DFT results

monoclinic NbGe₆ (P2₁/c, no. 14) by r2SCAN → density 6.10 g/cm^3, energy above the convex hull of competing phases 80 meV/atom, E_coh 4.30 eV/atom, electronic density of states at the Fermi level N(EF) 0.18 per eV per atom
tetragonal CuF₂ (cupric fluoride) (P4₁22, no. 91) by r²SCAN+rVV10 → density 4.71 g/cm^3, E_coh 3.78 eV/atom [experiment: CuF2 (P21/c): density = 4.85 g/cm³, cohesive energy = 3.55 eV per atom (heats of formation)]